Within DFT (PBEsol), monoclinic Ga2Al4As3Sb3 (Cm) ((100) plane strained biaxially by -1.5%) is found to have a lattice constant a of 18.37 Å, a lattice constant b of 4.124 Å, a lattice constant c of 8.260 Å, a density of 4.560 g/cm³, a mean distance to the nearest neighbour of 2.495 Å and a shortest distance from Sb to its first shell of neighbours of 2.593 Å.

A two-dimensional (2D) nanosheet of Sb2Ge3O9 (uniaxially strained in-plane by +1%, normal to a shortest lattice vector) was studied in DFT (r2SCAN), where its lattice constant a equals 7.305 Å, its lattice constant b equals 7.261 Å, its mean distance to the nearest neighbour equals 1.775 Å, its height between the outermost atoms equals 4.798 Å, its shortest distance from O to its first shell of neighbours equals 1.744 Å and its longest distance from O to its first shell of neighbours equals 1.947 Å.